DFT results

Q: What does r²SCAN give for Ir6Zn3Al2Ga [Immm]?
A: The mean interatomic distance between aluminum and its 8 nearest neighbouring atoms is 2.598 Å.